Compound  Symmetry  Method  2p-projected electron count per C site in the occupied bands  Normalized first moment of the occupied C 2p projected density of states about E_F [eV]
Y2Ru2B2C  C2/m  r2SCAN meta-GGA  3.1  -4.34